Calculated properties

1. HZO (HfZrO4) in P2_1/m: PBE0@PBE calculated widest gap near the Fermi level 6.953 eV, calculated gap between filled and empty levels 6.953 eV
2. Pb3S2Se in I4/mmm, Cl substituting for Se, 1-in-5 replacement: r2SCAN meta-GGA calculated widest gap near the Fermi level 0.766 eV, calculated gap between filled and empty levels 0.000 eV
3. HfTiZr2O8 in Fmm2, P substituting for O (4-fold site), 1 in 16: r2SCAN meta-GGA calculated widest gap near the Fermi level 0.997 eV, calculated gap between filled and empty levels 0.329 eV
4. NbTaY2O8 in C2, neutral O self-interstitial, cell size N_atoms = 24: HSE06@PBE calculated widest gap near the Fermi level 5.363 eV, calculated gap between filled and empty levels 5.363 eV
5. 3C-SiC in F-43m, Al substituting for Si, 1 in 27: TPSS (remark: doubtful: the moment doesn't fit the electron count, so bands are partly filled on this k-mesh) calculated widest gap near the Fermi level 1.217 eV, calculated gap between filled and empty levels 0.000 eV; vs experiment: undoped SiC (3C, F-43m): band gap = 2.2 eV (bulk)
6. alpha-cristobalite GeO2 in P41212, F substituting for O, 1 in 16: HSE06@PBE calculated widest gap near the Fermi level 2.616 eV, calculated gap between filled and empty levels 1.616 eV, net spin moment of the cell 1 μB, largest spin moment on one atom 0.216 μB; vs experiment: undoped GeO2 (rutile, P42/mnm): band gap = 4.68 eV
7. MgH4ZnO4, atomically thin sheet: HSE06@PBE calculated widest gap near the Fermi level 4.394 eV, calculated gap between filled and empty levels 4.394 eV
8. SnSiO4 in C222_1: HSE06@PBE calculated widest gap near the Fermi level 4.824 eV, calculated gap between filled and empty levels 4.824 eV
9. Si5C4Ge in I-4, Sn substituting for Si (4-fold site), 1-in-20 replacement: HSE06@PBE calculated widest gap near the Fermi level 1.670 eV, calculated gap between filled and empty levels 1.670 eV
10. YLuO2F2 in R3m: DFT (PBEsol) calculated widest gap near the Fermi level 5.076 eV, calculated gap between filled and empty levels 5.076 eV
11. CuPt-ordered AlGaAs2, neutral As monovacancy (next to 3 Al and 1 Ga), cell size N_atoms = 28: DFT (PBE) calculated widest gap near the Fermi level 0.675 eV, calculated gap between filled and empty levels 0.000 eV
12. AlInCu2S4 in I-4: DFT (PBE) calculated widest gap near the Fermi level 0.683 eV, calculated gap between filled and empty levels 0.683 eV